Simulation summary

Al2GaP3 (I-4m2), -2% isotropic strain within the (001) plane by SCAN => theoretical lowest direct bandgap 2.244 eV
Sc3In3Ga2N8 (P2/m), +2.4% biaxial strain in the (010) plane by HSE06 => theoretical lowest direct bandgap 2.286 eV
RbKSeS (P3m1), on the lattice of CsKSeS by HSE06 => theoretical lowest direct bandgap 2.220 eV
HgCd5Te6 (P3m1) by PBEsol => theoretical lowest direct bandgap 0.287 eV
AlAs (P42/mnm) by DD-r2SCANH => theoretical lowest direct bandgap 2.510 eV; vs experiment: AlAs (F-43m): smallest direct gap 3.02 eV (298 K, at zone centre)
In3Ru (P42/mnm), +0.8% uniaxial strain parallel to [110] by mBJ => theoretical lowest direct bandgap 0.689 eV
Zn3PbSe3Te (P3m1) by PBEsol => theoretical lowest direct bandgap 1.007 eV
AlBNP (P3m1) by PBEsol => theoretical lowest direct bandgap 1.253 eV
InGaAl2Sb4 (P-4m2) by HSE06 => theoretical lowest direct bandgap 1.197 eV
BSi2P (I-42d), uniaxially strained by +2.4% along [100], zero transverse strain by HSE06 => theoretical lowest direct bandgap 0.954 eV
AlIn2ScN4 (Cmmm), -3% uniaxial strain parallel to [001] by DD-RSH-CAM => theoretical lowest direct bandgap 2.378 eV
ordered Mg0.25Zn0.75Se (R3m) by CAM-B3LYP => theoretical lowest direct bandgap 5.039 eV